## m-HfO2, (V(O) + W(Hf)) complex
DFT-r2SCAN results
association energy (isolated defects minus complex) for (W(Hf)-V(O))⁴⁺ from W(Hf)²⁺ + V(O)²⁺: -0.75 eV
association energy (isolated defects minus complex) for (W(Hf)-V(O))³⁺ from W(Hf)⁺ + V(O)²⁺: -0.12 eV
association energy (isolated defects minus complex) for (W(Hf)-V(O))²⁺ from W(Hf)⁰ + V(O)²⁺: 0.28 eV
association energy (isolated defects minus complex) for (W(Hf)-V(O))⁺ from W(Hf)⁰ + V(O)⁺: 0.63 eV
association energy (isolated defects minus complex) for (W(Hf)-V(O))⁰ from W(Hf)⁰ + V(O)⁰: 0.88 eV
association energy (isolated defects minus complex) for (W(Hf)-V(O))⁻ from W(Hf)⁻ + V(O)⁰: 1.24 eV